First-principles data

r²SCAN predicts that the (310) Zr3GaC4 surface (Pm-3m) has a surface energy of 1.44 J m-2.
r2SCAN with independent particles and HSE06's gap, at long wavelengths gives AlTa2O6 (Cmmm) (gap: HSE06, wavelength: 589, thickness: 500) a zero-frequency IPA refractive index n(0) of 2.434 and an independent-particle birefringence Δn in the long-wavelength limit of 0.511.
r²SCAN predicts that Sc2Pd5Ag (Pbam) has a bandwidth of hyperbolic dispersion of 0.00 eV, a C* (CIE L*C*h) of 6, a lightness L* of 82, an a* value of -2, a b* (yellowness/blueness) of -6 and a minimum plasma energy over polarizations of 4.08 eV.
HSE gives WO3 (Pbcm) an E_f of -2.12 eV atom⁻¹. Experimentally, WO3 (monoclinic, P21/c) has a formation enthalpy of -842.7 kJ/mol (298 K).
r²SCAN predicts that TiIrO4 (Cmmm) has a shear modulus of elasticity of 105 GPa and a Young's modulus (Y) of 279 GPa.
r²SCAN predicts that the (131) Re3Fe13 surface (Amm2) has a surface energy of 2.90 J m-2.
r²SCAN gives Li2ZnF4 (C2/m) a V/N of 11.3 Å^3/atom.
r²SCAN predicts that the (10-12) LaAl2Si2 surface (P-3m1) has a workfunction of 4.09 eV.
r²SCAN gives KTi4O8 (I4/m) a V/N of 11.7 Å^3/atom.
strained cells' levels (r2SCAN, without spin-orbit coupling) gives Cu2CdSiSeS3 (Cm) a deformation potential constant E_1 for electrons of 6.0 eV.
Boltzmann equation in PET-MAD, on a structure that the potential relaxed and DFT didn't gives Sr3CaO4 (Cmmm) (temperature: 300, grain: 20) an average phonon thermal conductivity at 300 K from Boltzmann transport with an ML potential of 6.55 W/(m·K), a MLIP-BTE lattice thermal conductivity κ_L in the best-conducting direction at 300 K of 6.72 W/(m·K), a lattice thermal conductivity along the least conductive direction at 300 K (BTE, machine-learned potential) of 6.38 W/(m·K), a κ_ph anisotropy ratio (max/min, 300 K, MLFF + BTE) of 1.05, a mean lattice contribution to the thermal conductivity at 300 K with all elements monoisotopic (Boltzmann equation, machine-learnt potential) of 6.57 W/(m·K) and an average phonon linewidth as a percentage of frequency at 300 K from a BTE calculation with a machine learning potential (MLP) of 3.30 %.
G0W0 from r2SCAN (with r2SCAN's spin-orbit coupling added) predicts that Sc2HfO5 (Pnma) has a theoretical lowest direct energy gap at the G0W0 level including spin–orbit interaction of 4.96 eV and a theoretical G₀W₀+SOC gap difference E_g(direct) − E_g(fundamental) of 0.00 eV.